When Ru substituting for Ge in triclinic ordered GeSe0.25S0.75 [P-1] (ordered alloy, Wyckoff position 2i, coordinated by 3 S at an average distance of 2.44 Å) is calculated with r2SCAN+rVV10 (remark: the spin is unsure), the no. of unpaired e⁻ (charge 0) is 0.0, the no. of unpaired e⁻ (charge -1) is 1 and the local magnetic moment on the Ru atom in charge state -1, within its PAW sphere is 0.42 μ_B. We ran DFT (r2SCAN) on Li on Hf's site in HfO2 [P42/nmc] and found that its no. of unpaired e⁻ (charge +2) is 1, its no. of unpaired e⁻ (charge +1) is 0.0, its no. of unpaired e⁻ (charge -1) is 0.0, its no. of unpaired e⁻ (charge -3) is 0.0 and its local magnetic moment on the Li atom in charge state +2, within its PAW sphere is 0.00 μ_B. When Pt in an interstitial position in sphalerite zinc telluride is calculated with r2SCAN+rVV10 (remark: the spin is unsure; a lower state may be missing), the no. of unpaired e⁻ (charge +1) is 1, the no. of unpaired e⁻ (charge 0) is 0.0, the no. of unpaired e⁻ (charge -1) is 1, the no. of unpaired e⁻ (charge -2) is 0.0, the local magnetic moment on the Pt atom in charge state +1, within its PAW sphere is 0.18 μ_B and the local magnetic moment on the Pt atom in charge state -1, within its PAW sphere is 0.17 μ_B. When Ge on Al's site in Al8SbAs7 [F-43m] (an ordered alloy, on the 16e site with 3 As + 1 Sb neighbours at a mean 2.49 Å) is calculated with DFT (r2SCAN), the no. of unpaired e⁻ (charge +1) is 0.0 and the no. of unpaired e⁻ (charge 0) is 1. We ran DFT (r2SCAN) on Cu substituting for Zn in sphalerite (zinc sulphide) and found that its no. of unpaired e⁻ (charge 0) is 1 and its no. of unpaired e⁻ (charge -1) is 0.0. We ran DFT (r2SCAN) on interstitial Co in tetragonal PbTiO3 [P4mm] (remark: a lower state may be missing) and found that its no. of unpaired e⁻ (charge 0) is 1. We ran r2SCAN+rVV10 on Rh substituting for Al in cubic ordered In0.75Al0.25As [P-43m] (alloy with an ordered atomic arrangement) (remark: the spin is unsure) and found that its no. of unpaired e⁻ (charge +2) is 0.0, its no. of unpaired e⁻ (charge +1) is 1 and its local magnetic moment on the Rh atom in charge state +1, within its PAW sphere is 0.39 μ_B. We ran r2SCAN+rVV10 on Mn in an interstitial position in hexagonal cadmium selenide (remark: a lower state may be missing) and found that its no. of unpaired e⁻ (charge +2) is 5, its no. of unpaired e⁻ (charge +1) is 4, its local magnetic moment on the Mn atom in charge state +2, within its PAW sphere is 4.41 μ_B and its local magnetic moment on the Mn atom in charge state +1, within its PAW sphere is 4.02 μ_B. We ran DFT (r2SCAN) on N substituting for O in zircon-type ZrSiO4 and found that its no. of unpaired e⁻ (charge +5) is 0.0, its no. of unpaired e⁻ (charge +4) is 1, its no. of unpaired e⁻ (charge 0) is 1, its no. of unpaired e⁻ (charge -1) is 0.0, its local magnetic moment on the N atom in charge state +4, within its PAW sphere is 0.51 μ_B and its local magnetic moment on the N atom in charge state 0, within its PAW sphere is 0.55 μ_B. We ran r2SCAN+rVV10 on Ge substituting for Te in cubic ordered Mg0.75Cd0.25Te [P-43m] (alloy with an ordered atomic arrangement) (remark: the spin is unsure) and found that its no. of unpaired e⁻ (charge +4) is 0.0, its no. of unpaired e⁻ (charge +2) is 0.0, its no. of unpaired e⁻ (charge +1) is 3, its no. of unpaired e⁻ (charge 0) is 2, its no. of unpaired e⁻ (charge -1) is 1 and its no. of unpaired e⁻ (charge -2) is 0.0. When Au in an interstitial position in tetragonal ordered In0.5Al0.5P [P-4m2] is calculated with DFT (r2SCAN) (remark: a lower state may be missing), the no. of unpaired e⁻ (charge +1) is 0.0, the no. of unpaired e⁻ (charge 0) is 1 and the no. of unpaired e⁻ (charge -1) is 0.0. When interstitial Ag in AlSb [F-43m] is calculated with r2SCAN+rVV10 (remark: a lower state may be missing), the no. of unpaired e⁻ (charge +1) is 0.0 and the no. of unpaired e⁻ (charge 0) is 1. We ran DFT (r2SCAN) on Sr on Al's site in CuAu-ordered GaAlAs2 [P-4m2] (an ordered alloy) and found that its no. of unpaired e⁻ (charge 0) is 1 and its no. of unpaired e⁻ (charge -1) is 0.0. When Ag substituting for Ti in rhombohedral BTO [R3m] is calculated with DFT (r2SCAN) (remark: the spin is unsure), the no. of unpaired e⁻ (charge +1) is 0.0, the no. of unpaired e⁻ (charge 0) is 1, the no. of unpaired e⁻ (charge -1) is 2, the no. of unpaired e⁻ (charge -2) is 1, the no. of unpaired e⁻ (charge -3) is 0.0 and the local magnetic moment on the Ag atom in charge state 0, within its PAW sphere is 0.32 μ_B. When W in an interstitial position in sellaite (magnesium fluoride) is calculated with DFT (r2SCAN) (remark: the spin is unsure; a lower state may be missing), the no. of unpaired e⁻ (charge -2) is 4, the local magnetic moment on the W atom in charge state +5, within its PAW sphere is 0.87 μ_B, the local magnetic moment on the W atom in charge state +4, within its PAW sphere is 1.76 μ_B, the local magnetic moment on the W atom in charge state +3, within its PAW sphere is 2.65 μ_B, the local magnetic moment on the W atom in charge state +2, within its PAW sphere is 1.76 μ_B and the local magnetic moment on the W atom in charge state +1, within its PAW sphere is 0.88 μ_B. When Ge substituting for Se in rhombohedral bismuth(III) selenide (substitutional on Wyckoff letter c (multiplicity 6), bismuth coordination number 3, mean neighbour distance 2.85 Å) is calculated with r2SCAN+rVV10, the no. of unpaired e⁻ (charge +4) is 0.0, the no. of unpaired e⁻ (charge +3) is 1, the no. of unpaired e⁻ (charge +2) is 0.0, the no. of unpaired e⁻ (charge 0) is 0.0, the no. of unpaired e⁻ (charge -1) is 1 and the no. of unpaired e⁻ (charge -2) is 0.0. We ran DFT (r2SCAN) on Sr substituting for Al in cubic ordered Ga0.875Al0.125As [F-43m] (alloy with an ordered atomic arrangement) and found that its no. of unpaired e⁻ (charge 0) is 1, its no. of unpaired e⁻ (charge -1) is 0.0 and its local magnetic moment on the Sr atom in charge state 0, within its PAW sphere is 0.04 μ_B. We ran r2SCAN+rVV10 on interstitial Au in gamma-InSe [R3m] (remark: a lower state may be missing; the spin is unsure) and found that its no. of unpaired e⁻ (charge +1) is 0.0, its no. of unpaired e⁻ (charge 0) is 1, its no. of unpaired e⁻ (charge -1) is 0.0 and its local magnetic moment on the Au atom in charge state 0, within its PAW sphere is 0.13 μ_B.